First-principles data

Mo$_{4}$Se$_{3}$Te$_{5}$ (No. 6), biaxial ε$_{∥}$ = -1%, (001) plane by rev-vdW-DF2 -> energy relative to the unstrained cell 2.680 meV/atom, mean in-plane stress, positive in tension -1.764 GPa